DFT results

According to Boltzmann equation in r2SCAN+rVV10, hexagonal antiperovskite Ba3SbN has a r2SCAN BTE coherent share of κ_lat at 300 K of 9.11 %, a κL anisotropy (max/min) at 300 K from the r²SCAN phonon BTE of 3.08, a smallest eigenvalue of the κL tensor at 300 K (r2SCAN-BTE) of 0.87 W/m-K, a mean phonon Γ/ω at 300 K (r2SCAN BTE) of 4.59 % and a Tr(κL)/3 at 300 K from DFT (r2SCAN) and the Boltzmann transport equation of 1.47 W/m-K.

According to Boltzmann equation in r2SCAN, monoclinic Bi4CdO9 [P2/c, no. 13] has a r2SCAN BTE coherent share of κ_lat at 300 K of 33.42 %, a ratio of the largest to the smallest principal lattice thermal conductivity at 300 K calculated with r2SCAN of 1.21, a lattice thermal conductivity along the least conductive direction at 300 K (r2SCAN) of 1.22 W/m-K, an average frequency-normalised phonon broadening at 300 K at the r2SCAN level of 4.6 % and a Tr(κL)/3 at 300 K from DFT (r2SCAN) and the Boltzmann transport equation of 1.31 W/m-K.

At the Boltzmann equation in r2SCAN+rVV10 level, orthorhombic Y3InTe2 [Immm, no. 71] shows a r2SCAN BTE coherent share of κ_lat at 300 K of 2.00 % and a mean phonon Γ/ω at 300 K (r2SCAN BTE) of 0.60 %.

At the Boltzmann equation in r2SCAN level, Zn3BeS4 [R3m] shows a r2SCAN BTE coherent share of κ_lat at 300 K of 1.82 %, a κL anisotropy (max/min) at 300 K from the r²SCAN phonon BTE of 1.15, a smallest eigenvalue of the κL tensor at 300 K (r2SCAN-BTE) of 16.82 W/m-K, a mean phonon Γ/ω at 300 K (r2SCAN BTE) of 1.16 % and a lattice thermal conductivity (κxx + κyy + κzz)/3 at 300 K in r2SCAN of 18.5 W/m-K.

At the Boltzmann equation in r2SCAN level, tetragonal IrTaO4 [I4_1md, no. 109] shows a r2SCAN BTE coherent share of κ_lat at 300 K of 3.17 %, a κL anisotropy (max/min) at 300 K from the r²SCAN phonon BTE of 1.14, a smallest eigenvalue of the κL tensor at 300 K (r2SCAN-BTE) of 12.76 W/m-K, a mean phonon Γ/ω at 300 K (r2SCAN BTE) of 1.22 % and a lattice thermal conductivity (κxx + κyy + κzz)/3 at 300 K in r2SCAN of 13.9 W/m-K.

According to Boltzmann equation in r2SCAN, monoclinic Ba2Bi2O5 [P2_1/c, no. 14] has a r2SCAN BTE coherent share of κ_lat at 300 K of 32.15 %, a κL anisotropy (max/min) at 300 K from the r²SCAN phonon BTE of 1.58, a smallest eigenvalue of the κL tensor at 300 K (r2SCAN-BTE) of 1.01 W/m-K, a mean phonon Γ/ω at 300 K (r2SCAN BTE) of 6.42 % and a lattice thermal conductivity (κxx + κyy + κzz)/3 at 300 K in r2SCAN of 1.28 W/m-K.

According to Boltzmann equation in r2SCAN+rVV10, orthorhombic NaCuSe2 [Pnnm, no. 58] has a r2SCAN BTE coherent share of κ_lat at 300 K of 3.49 %, a κL anisotropy (max/min) at 300 K from the r²SCAN phonon BTE of 5.77, a smallest eigenvalue of the κL tensor at 300 K (r2SCAN-BTE) of 1.29 W/m-K, a mean phonon Γ/ω at 300 K (r2SCAN BTE) of 2.98 % and a Tr(κL)/3 at 300 K from DFT (r2SCAN) and the Boltzmann transport equation of 3.52 W/m-K.

According to Boltzmann equation in r2SCAN+rVV10, hexagonal KSnAs [P6_3mc, no. 186] has a r2SCAN BTE coherent share of κ_lat at 300 K of 2.04 %, a κL anisotropy (max/min) at 300 K from the r²SCAN phonon BTE of 1.85, a smallest eigenvalue of the κL tensor at 300 K (r2SCAN-BTE) of 2.19 W/m-K, a mean phonon Γ/ω at 300 K (r2SCAN BTE) of 1.50 % and an average lattice thermal conductivity at 300 K (r2SCAN+rVV10) of 3.43 W/m-K.

According to Boltzmann equation in r2SCAN, orthorhombic MgGeN2 has a r2SCAN BTE coherent share of κ_lat at 300 K of 0.40 %, a κL anisotropy (max/min) at 300 K from the r²SCAN phonon BTE of 1.08, a lattice thermal conductivity along the least conductive direction at 300 K (r2SCAN) of 62.6 W/m-K, a mean phonon Γ/ω at 300 K (r2SCAN BTE) of 0.41 % and a Tr(κL)/3 at 300 K from DFT (r2SCAN) and the Boltzmann transport equation of 65.48 W/m-K.

According to Boltzmann equation in r2SCAN, cubic ZnBe3Te4 [P-43m, no. 215] has a r2SCAN BTE coherent share of κ_lat at 300 K of 0.71 %, a κL anisotropy (max/min) at 300 K from the r²SCAN phonon BTE of 1.00, a smallest eigenvalue of the κL tensor at 300 K (r2SCAN-BTE) of 24.44 W/m-K, an average frequency-normalised phonon broadening at 300 K at the r2SCAN level of 0.5 % and a lattice thermal conductivity (κxx + κyy + κzz)/3 at 300 K in r2SCAN of 24.44 W/m-K.

At the Boltzmann equation in r2SCAN level, double perovskite Ba2MgWO6 [Fm-3m] shows a r2SCAN BTE coherent share of κ_lat at 300 K of 4.25 %, a κL anisotropy (max/min) at 300 K from the r²SCAN phonon BTE of 1.00, a lattice thermal conductivity along the least conductive direction at 300 K (r2SCAN) of 7.58 W/m-K, a mean phonon Γ/ω at 300 K (r2SCAN BTE) of 1.58 % and a Tr(κL)/3 at 300 K from DFT (r2SCAN) and the Boltzmann transport equation of 7.58 W/m-K.

According to Boltzmann equation in r2SCAN, thiogallate-type Hg2SnSe4 has a r2SCAN BTE coherent share of κ_lat at 300 K of 7.28 %, a ratio of the largest to the smallest principal lattice thermal conductivity at 300 K calculated with r2SCAN of 1.27, a lattice thermal conductivity along the least conductive direction at 300 K (r2SCAN) of 0.81 W/m-K, an average frequency-normalised phonon broadening at 300 K at the r2SCAN level of 4.5 % and a Tr(κL)/3 at 300 K from DFT (r2SCAN) and the Boltzmann transport equation of 0.95 W/m-K.

According to Boltzmann equation in r2SCAN, cubic OsSn [P2_13, no. 198] has a r2SCAN BTE coherent share of κ_lat at 300 K of 3.53 %, a κL anisotropy (max/min) at 300 K from the r²SCAN phonon BTE of 1.00, a smallest eigenvalue of the κL tensor at 300 K (r2SCAN-BTE) of 3.41 W/m-K, a mean phonon Γ/ω at 300 K (r2SCAN BTE) of 1.46 % and a lattice thermal conductivity (κxx + κyy + κzz)/3 at 300 K in r2SCAN of 3.4 W/m-K.

At the Boltzmann equation in r2SCAN level, CaCu2O4 [I41/a] shows a r2SCAN BTE coherent share of κ_lat at 300 K of 1.96 %, a κL anisotropy (max/min) at 300 K from the r²SCAN phonon BTE of 1.33, a smallest eigenvalue of the κL tensor at 300 K (r2SCAN-BTE) of 15.01 W/m-K, a mean phonon Γ/ω at 300 K (r2SCAN BTE) of 0.96 % and a lattice thermal conductivity (κxx + κyy + κzz)/3 at 300 K in r2SCAN of 16.7 W/m-K.

In the lab, ZnS (zincblende, F-43m) shows a thermal conductivity of 26.5 W/(m K) (273 K). At the Boltzmann equation in r2SCAN+rVV10 level, hexagonal ZnS [P6_222, no. 180] shows a r2SCAN BTE coherent share of κ_lat at 300 K of 3.06 %, a κL anisotropy (max/min) at 300 K from the r²SCAN phonon BTE of 1.10, a smallest eigenvalue of the κL tensor at 300 K (r2SCAN-BTE) of 7.35 W/m-K, a mean phonon Γ/ω at 300 K (r2SCAN BTE) of 2.71 % and a Tr(κL)/3 at 300 K from DFT (r2SCAN) and the Boltzmann transport equation of 7.84 W/m-K.

At the Boltzmann equation in r2SCAN level, orthorhombic CoAsS [Pca2_1, no. 29] shows a r2SCAN BTE coherent share of κ_lat at 300 K of 0.37 %, a κL anisotropy (max/min) at 300 K from the r²SCAN phonon BTE of 1.21, a smallest eigenvalue of the κL tensor at 300 K (r2SCAN-BTE) of 26.54 W/m-K, a mean phonon Γ/ω at 300 K (r2SCAN BTE) of 0.23 % and a lattice thermal conductivity (κxx + κyy + κzz)/3 at 300 K in r2SCAN of 29.38 W/m-K.